Compound	System	Method	Remark	Result
free-standing HfO2 slab (parent phase: tetragonal P42/nmc, orientation: (001), cation layers: 6)	Miller indices based on a 3.6 × 3.6 × 5.2 Å unit cell, replacement of 3 O with 2 N, 1 such per 25 Å² cell on each surface	r²SCAN+rVV10	not checked against measurements; the film left that phase as it relaxed, and what it became depends on the search	mean bond length in cation layer 1 (counted from the surface, mean of both faces) 2.070 Å; mean bond length in cation layer 2 (counted from the surface, mean of both faces) 2.125 Å; mean bond length in cation layer 3 (counted from the surface, mean of both faces) 2.132 Å
a free-standing (111) film of 3 cation layers cut from polar orthorhombic (Pca21) ZrO2	polar axis c, with 1 × (OH⁻ added on the positive face and H⁺ added on the negative face) per 46 Å² cell	r²SCAN+rVV10	not checked against measurements	mean bond length in cation layer 1 (counted from the polarization's positive face) 2.150 Å; mean bond length in cation layer 2 (counted from the polarization's positive face) 2.147 Å; mean bond length in cation layer 3 (counted from the polarization's positive face) 2.126 Å
substrate-free Hf0.5Zr0.5O2 film with a thickness of 6 cation layers, cut parallel to the (010) plane of the polar Pca21 crystal	polar axis along c, alternating Hf and Zr planes, 2 NH3 adsorbed per 27 Å² surface cell on each side	r²SCAN+rVV10	not checked against measurements	mean bond length in cation layer 1 (counted from the surface, mean of both faces) 2.148 Å; mean bond length in cation layer 2 (counted from the surface, mean of both faces) 2.138 Å; mean bond length in cation layer 3 (counted from the surface, mean of both faces) 2.143 Å
free-standing (01-11) film of 6 cation layers cut from hexagonal (P-3m1) La2O3	1 H2O adsorbed per side per 55 Å², (2×1) surface unit cell, indices of the 3.9 × 3.9 × 6.1 Å bulk cell	r²SCAN+rVV10	not checked against measurements	mean bond length in cation layer 1 (counted from the surface, mean of both faces) 2.406 Å; mean bond length in cation layer 2 (counted from the surface, mean of both faces) 2.449 Å; mean bond length in cation layer 3 (counted from the surface, mean of both faces) 2.449 Å